HSE06 on r2SCAN geometries gives an O atom (bonded to 3 In and 1 Zn at 2.08 to 2.25 Å) in a-In–Ga–Zn–O with cation ratio In:Ga:Zn = 2:1:1 (melt-quench model no. 4, without defects) (remark: such values missed their lab check; a learned potential made the glass) a nuclear quadrupole coupling constant C_Q of ¹⁷O of -2.82 MHz.
r²SCAN gives C14 ScOs₂ (remark: not checked against measurements) an open Fermi surface sheets as a percentage of total Fermi surface area of 99 %.
transition-state theory on rev-vdW-DF2//r2SCAN+rVV10 (no better than guessing on published processes) gives the initial uptake of bis(2,4-dimethylpentadienyl)ruthenium with no inhibitor on bare Ru(0001) surface versus a methylated amorphous SiO₂ surface used to model SiOCH, with 2.8 Si-CH₃ and 1.4 OH per nm² (10 Pa precursor partial pressure) (remark: this method missed its lab check on sticking probabilities; first steps on ideal surfaces, not a film's selectivity; one patch of a glass that a learned potential made; the slab may have a lower form; this approach missed its lab check on selectivity; uptake on Ru(0001) may be too high; uptake on SiOCH may be too low) a log10 of the relative uptake rate on Ru(0001) versus SiOCH at 150 °C of 11.5, a log10 of the relative uptake rate on Ru(0001) versus SiOCH at 250 °C of 10.2 and a log10 of the relative uptake rate on Ru(0001) versus SiOCH at 350 °C of 9.3.
rev-vdW-DF2//r2SCAN+rVV10 gives the reaction Ru(tmm)(CO)3 → C7H5O3Ru* + H* (by C-H scission, and then H2O leaves to the gas, taking the surface's OH with it; Ru(tmm)(CO)3 = tricarbonyl(trimethylenemethane)ruthenium) on OH-covered wurtzite CoO(0001) (5.7 bridging OH/nm²) as a model for the native oxide on Co (lateral cell area: 1.40 nm²) (remark: r2SCAN+rVV10 missed its lab check on barriers; a lower path may exist; this method nearly closes the oxide's gap) an energy barrier with respect to the adsorbed state of 0.77 eV and a transition-state level, with the zero of energy at the separated reactants of 0.33 eV.
ωB97X-D3(BJ) gives gaseous GaMe(OtBu)⁻ (singlet, anion of: (tert-butoxo)(methyl)gallium) a centre-to-ligand Ga–C distance of 2.073 Å, a Ga-O internuclear distance of 1.932 Å and a carbon–gallium–oxygen angle of 92 °.
RPBE//rev-vdW-DF2 gives the elementary step CH₃CH(C)CH₃* → CH₃C(C)CH₃* + H* at the Al/Co-terminated (110) surface of CoAl (remark: not checked against measurements) a surface reaction energy ΔE, each adsorbate in its own cell of -0.08 eV.
r2SCAN on HSE06 geometries gives a Se-vacancy complex in elemental silicon (charge 0, spin 1, about C3v symmetry, nucleus: Si with 4 Si at 2.36 to 2.37 Å, 3.99 Å from the atom with the most spin, mean of 6 alike) (remark: the ground state is unsure) a site spin magnetisation (Voronoi-cell integration) of 0.032 electrons.
r2SCAN+rVV10//rev-vdW-DF2 predicts that RuF₃* on mixed Ru/Si-terminated RuSi(110) (CsCl structure) (remark: the same calculation in rev-vdW-DF2 missed its lab check) has an energy of adsorption (negative = exothermic) of -3.94 eV and an energy of formation from Ru(s), HF(g) and H₂(g) of 0.08 eV.
binary-encounter-Bethe (BEB) theory on Hartree-Fock orbitals with an ωB97M-V threshold gives gaseous OsS2 (name: osmium disulfide) (remark: not checked against measurements; its ionization threshold is unsure; Hartree-Fock's electronic state may differ from DFT's) a k_iz (Maxwellian, T_e = 2 eV) of 5.5e-16 m³/s, a k_iz (Maxwellian, T_e = 3 eV) of 3.9e-15 m³/s, a k_iz (Maxwellian, T_e = 5 eV) of 2.2e-14 m³/s and a k_iz (Maxwellian, T_e = 10 eV) of 9.9e-14 m³/s.
LDA on r2SCAN+rVV10 geometries predicts that a freestanding (100)-oriented film of θ-phase Al₂O₃ (C2/m, 6 cation layers thick) (2×1 slab supercell, top and bottom each binding 3 H₂O per 33 Å² cell, (hkl) in the 11.8 × 2.9 × 5.6 Å setting) (remark: not checked against measurements; some molecules are loosely bound and turn easily; sensitive to the arrangement of H) has an abs. face-to-face vacuum-level offset of 0.00 eV.
RPBE gives a substitutional vanadium impurity at the Al site in copper dialuminide [#140] (remark: not checked against measurements; it's magnetic in only some functionals) a relative formation energy of V (most stable site = 0) under extreme Cu-rich conditions, at which a native defect forms at no energy cost of 0.00 eV, a relative formation energy of V (most stable site = 0) under extreme Al-rich conditions, at which a native defect forms at no energy cost of 0.24 eV and a formation energy above that of the most favorable V site, for chemical potentials at the middle of their allowed range of 0.00 eV.
r²SCAN gives a substitutional Zn impurity at the Zr site in monoclinic zirconium oxide [#14] (remark: this charge state isn't settled) a minimum Zn–O interatomic distance in charge state +2 of 2.00 Å, a displacement of Zn from the lattice site in charge state +2 of 0.48 Å, a minimum Zn–O interatomic distance in charge state +1 of 2.01 Å and a displacement of Zn from the lattice site in charge state +1 of 0.52 Å.
TASK predicts that dicopper antimonide [#129] (remark: not checked against measurements) has a combined area of the spin-up and spin-down Fermi surfaces of 26.0 Å⁻², a v_F (Fermi-surface average) of 10.6 ×10⁵ m/s and a DOS at E_F of 0.254 states/(eV atom).
r2SCAN+rVV10//rev-vdW-DF2 gives the reaction TiHI3* + H* → TiI3* + H2* on Al-terminated Al3Ti(110) (remark: this method puts whole depositions too far uphill) a surface reaction energy ΔE, each adsorbate in its own cell of 0.51 eV.
r2SCAN with half a core hole gives a hydroxyl's O at interstitial H (charge +1) in a-Ga₂O₃ (remark: such values missed their lab check; a learned potential made the glass; some sites include a lasting rearrangement of the glass) a center of gravity of the O K-edge absorption spectrum between 528 and 548 eV (broadened by 1 eV, calibrated against the measured peak of ZnO, highest of 16 sites) of 540.85 eV, a 1σ scatter in the centre of gravity of the oxygen K-edge absorption among 16 sites of 0.20 eV, an O K-edge onset shift relative to the same atom without the defect, averaged over 16 sites of 1.83 eV, an edge-onset shift ΔE in the O K-edge absorption spectrum versus the same atom in the defect-free host, lowest of 16 sites of 0.85 eV, a change in onset energy of an atom's O K-edge absorption on introducing the defect, highest of 16 sites of 3.05 eV and a site-to-site variation in the shift of the oxygen K-edge onset (1σ, 16 sites) of 0.49 eV.
harmonic transition-state theory on RPBE//rev-vdW-DF2 predicts that the reaction SiBrI2* → SiI2* + Br* on Si-terminated tetragonal WSi2(112) (remark: a pose with a barely broken bond is lower; the saddle has no imaginary mode on a rigid slab) has a log10 of the reverse reaction rate per site in s⁻¹ at unit coverages and 300 °C of 5.7.
GGA-PBEsol gives polar orthorhombic (Pca21) HfO2 with La on 6.25% of the cation sites and compensating vacancies on 1.56% of the O sites ((001) film at -2% biaxial strain, one quasi-random Hf30La2O63 cell, single domain, axis 1 the long one and 3 along the polarization as counted from fluorite) (remark: not checked against measurements) an elastic modulus C44 of 88 GPa, an elastic modulus C55 of 89 GPa and an elastic modulus C66 of 128 GPa.
rev-vdW-DF2 gives CH₂CNC adsorbed on Ru(0001) with an N precoverage of 3.9 nm⁻² (simulation cell of 1.02 nm² in the surface plane) (remark: the layer rearranges into a higher form than its reference, and a lower one may exist; the search may have missed a lower arrangement of the layer) a net adsorbate charge (Bader partitioning of the electron density) of -0.82 e, an adsorbate-induced work function change of -0.09 eV and a highest-frequency harmonic mode of the adsorbate of 3064 cm-1.
HSE gives polar orthorhombic (Pca21) HfO₂ with Zr on 75% of the cation sites (0 GPa, Zr₂₄Hf₈O₆₄ quasirandom supercell, single configuration, single domain, 1-axis on the long axis, 3-axis on the polarization vector as defined from cubic fluorite) (remark: not checked against measurements) an elastic modulus C44 of 92 GPa, an elastic modulus C55 of 86 GPa and an elastic modulus C66 of 126 GPa.
GGA-PBEsol predicts that vacancy-compensated Ba-doped HfO₂ (monoclinic, P21/c) with 9.38% Ba on cation sites and 4.69% vacancies on O sites (zero stress, one Hf₂₉Ba₃O₆₁ special quasirandom structure (SQS)) has a mean static dielectric constant at fixed strain of 19.5, a lowest principal static dielectric constant at constant strain of 16.4, an intermediate principal static κ at fixed strain of 20.3 and a highest principal component of the static clamped-strain permittivity of 21.8.
one-shot HSE06 on r2SCAN+rVV10 orbitals and geometries gives a free-standing (101) film of 6 cation layers cut from rutile (P42/mnm) SnO2 (with 3 HF taken up on each face per 27 Å² cell) (remark: not checked against measurements; some molecules are loosely bound and turn easily; sensitive to the arrangement of H; a one-shot gap may be too wide; the k-mesh can miss a band edge) a depth of the bulk conduction band minimum below the mean vacuum level of the two faces of 6.86 eV.
r²SCAN predicts that oxygen vacancy with incorporated fluorine near the interface between amorphous Al₂O₃ and the amorphous SiO₂ beneath it (1.2 Å into the a-Al₂O₃ from interface 1) (remark: one site in one model; not checked against measurements) has a detachment energy of fluorine as a free atom, with the charge state staying at +1 of 7.32 eV and a binding energy of F relative to a free F atom (positive if bound), Fermi level at the CBM of amorphous Al₂O₃ of 5.58 eV.
HSE06-D3(BJ)//r2SCAN+rVV10 gives the reaction O-H* + HfCl4 → O-HfCl3* + HCl at a full inhibitor layer of methanesulfonic acid (bound by MeSO3H + OH* → CH3SO3* + H2O; 3.4 per nm²) on a-SiO₂ (4.1 OH/nm²) (lateral cell area: 1.45 nm²) (remark: not checked against measurements; one patch of a glass that a learned potential made; the slab has a lower form) a transition-state level, with the zero of energy at the separated reactants of 0.49 eV, an energy barrier with respect to the adsorbed state of 1.88 eV, an E_TS(inhibited) − E_TS(uninhibited), each at its best site of 1.23 eV, a reaction energy to the adsorbed products, relative to the separated reactants of 0.41 eV and a ΔE, separated reactants → separated products of -0.20 eV.
transition-state theory on rev-vdW-DF2//r2SCAN+rVV10 predicts that the reaction Mo(CO)6 → Mo(CO)5* + CO at a full inhibitor layer of benzotriazole (bound by benzotriazole + NH2* → C6H4N3* + NH3; 3.4 per nm²), less one molecule per cell, on amorphous Si₃N₄ with surface densities of 4.3 NH₂ and 4.3 NH per nm² (supercell area 1.16 nm², p_gas = 10 Pa) (remark: not checked against measurements; its edge-sharing tetrahedra may be unusually reactive; one patch of a glass that a learned potential made; the slab has a lower form; with estimated vibrations) has a log10 of the surface reaction rate constant relative to the adsorbed state, k in s⁻¹, T = 250 °C of -4.0.
rev-vdW-DF2 with spin-orbit coupling gives a 5-layer stack of WSe2 in AbA BcB AbA BcB CaC stacking (registry given bottom first, anions in caps) (remark: not checked against measurements) a vacuum-aligned CBM at fractional position 0.56 along Γ→K (top-side vacuum reference) of -4.196 eV, a fraction of the CBM probability density in layer 1 from the bottom of 11 %, a fraction of the CBM probability density in layer 2 from the bottom of 23 %, a fraction of the CBM probability density in layer 3 from the bottom of 40 %, a fraction of the CBM probability density in layer 4 from the bottom of 21 % and a fraction of the CBM probability density in layer 5 from the bottom of 5 %.
r2SCAN+rVV10 gives Y-doped zinc-blende Ga₀.₇₅Sc₀.₂₅N (8.33% of cations replaced) (zero stress, one Ga₃₂Sc₁₂Y₄N₄₈ special quasirandom structure (SQS)) an average AIM (Bader) charge of Ga of 1.61 e, an average AIM (Bader) charge of Sc of 1.87 e, an average AIM (Bader) charge of Y of 1.97 e and an average AIM (Bader) charge of N of -1.71 e.
HSE gives a Ga vacancy near the interface of Al2O3 on GaN(0001) (6.1-Å depth in GaN relative to interface 1, (0001) (Ga-polar) GaN face adjoining Al₂O₃, bonded to 4 N atoms) (remark: one site in one model; this method missed its lab check) a defect transition level above the valence band of GaN for charge -1 → -2, without lattice relaxation after the transition of 2.47 eV, a structural relaxation energy after vertical charging, q = -1 to q = -2 of 0.63 eV, a defect transition level above the valence band of GaN for charge -2 → -1, without lattice relaxation after the transition of 1.29 eV, a structural relaxation energy after vertical charging, q = -2 to q = -1 of 0.55 eV and a ΔQ (-1/-2) of 1.9 amu^½ Å.
PBE0-D3(BJ) gives the gas-phase reaction AlMe2(NHEt) → AlHMe2 + HN=CHMe (remark: not checked against measurements; the saddle lies below the separated products) a ΔH‡ (298 K), one step of 138.8 kJ/mol and a Δ‡S (one step, 298 K, 1 bar) of -18 J/(mol K).
r²SCAN predicts that an O atom (bonded to 3 In and 1 Zn; 3.52 Å from the defect) at an O vacancy (charge +2; the missing O was bonded to 3 In and 1 Zn; nearest metals Zn at 2.1 Å, In at 2.2 Å, In at 2.3 Å, In at 2.3 Å and Ga at 3.4 Å) in a-In–Ga–Zn–O with cation ratio In:Ga:Zn = 10:1:1 (remark: not checked against measurements; a learned potential made the glass; without the cell's charged background, about 0.2 eV higher per unit of positive charge; with the core hole its sign may differ) has an O 1s BE shift (initial state only) vs. mean O BE of the defect-free film of 0.11 eV and a defect-induced initial-state shift in the O 1s binding energy of the same atom of -0.06 eV.
HISS gives a substitutional Ag impurity at the Hf site in baddeleyite-type hafnium dioxide (total magnetization (μB): 1 for q = 0, 0 for q = -1) (remark: one charge is never the lowest (negative U); from an extrapolated curve; such barriers missed their lab check, and real ones can be far lower) an electron capture barrier E_b (classical, CCD, initial charge state q = 0) of 2.19 eV.
r2SCAN-D4//ωB97X-D3(BJ) predicts that the gas-phase dissociative electron attachment e⁻ + Nb(NEt2) → Nb⁻ + NEt2 (remark: not checked against measurements; an atom's spin-orbit lowering may be too small) has a thermodynamic threshold energy at 0 K of 2.82 eV.
HSE06 ΔSCF gives a Si atom (bonded to 1 F at 1.61 Å and 3 Si at 2.31 to 2.42 Å; bonded to the added F; 1.5 Å into the Si from the interface) at an O vacancy with added 2 F (charge 0; 0.4 Å into the amorphous SiO2 from the interface) in a stack of SiO2 on Si(001) (model 2) (remark: atoms' shifts narrowly missed their lab check; one small model of the interface; the frozen core made Si's shifts 12% too large in test molecules) a Si 2p chemical shift relative to the same atom in the absence of the defect of -0.07 eV.